compound; symmetry; system; theory; result
Pb7S5Se2; No. 12; (001) biaxial strain, ε = +3%; HSE06 hybrid DFT; "d_max from S to its first coordination shell 3.093 Å; out-of-plane strain normal to (001) -2.473 %"
CdSnSSe; Pmm2; at 2 GPa; r2SCAN+rVV10; "d_max from S to its first coordination shell 2.817 Å; volumetric change -4.692 %"